crystal  symmetry  functional  shear modulus [GPa]  modulus of elasticity [GPa]  experiment
BaNdV2O6 (barium neodymium vanadium oxide)  P4/mmm, No. 123  r²SCAN  106  268  -
SrCoSi (strontium cobalt silicide)  P4/nmm, No. 129  PBEsol  30  73  -
manganochromite (MnCr2O4)  -  r²SCAN+U  71  188  -
B3C10N3  Cm  r²SCAN  102  246  -
Rh  -  r²SCAN  163  411  shear modulus 153 GPa, Young's modulus 379 GPa (fcc, 293 K)
YFe4Si2 (yttrium iron silicide)  Pnnm, No. 58  PBEsol  84  215  -
MoGa2As4 (molybdenum gallium arsenide)  P-6m2, No. 187  r²SCAN  44  110  -
ZnGa2Te4  I-42m  r²SCAN+rVV10  23  58  -